{"formula": "trigonal InSb4Te7", "sg": "P-3m1", "case": "neutral indium antisite on the antimony site (In_Sb) (site 1 of 2), 36-atom supercell, elemental reference states", "xc": "r²SCAN+D3(BJ)", "formation enthalpy [eV]": -0.8}
{"formula": "tetragonal CdHg2Zn2Se5(100)", "sg": "I-4m2", "case": "film 4.2 angstroms in thickness", "xc": "DFT-PBEsol", "electron affinity [eV]": 3.9}
{"formula": "monoclinic In4AlP2As3", "sg": "Cm", "case": "neutral vacancy on the indium sublattice (V_In) (site 1 of 4), 30-atom supercell", "xc": "r²SCAN0", "remark": "doubtful: the moment doesn't fit the electron count, so bands are partly filled on this k-mesh", "computed E_LUMO − E_HOMO [eV]": 0.000, "net spin magnetic moment per cell [μ_B]": 2, "largest local spin magnetic moment μ_spin [μ_B]": 0.351}
{"formula": "cubic Zr3Al2O", "sg": "P4132", "xc": "SevenNet-0 (machine-learned potential)", "longitudinal sound velocity vl (polycrystalline) [km s⁻¹]": 6.313, "transverse elastic wave velocity in the polycrystal [km s⁻¹]": 3.061, "elastic Debye temperature θD [K]": 399.9}